First-principles data

demicheleite-(Cl) (BiClS), geometry: r2SCAN-rVV10 by TASK => calculated smallest direct gap 2.92 eV [lab value: band gap 1.89 eV (SbSI type)]
zircon-type O4PYb by HSEsol => calculated smallest direct gap 4.71 eV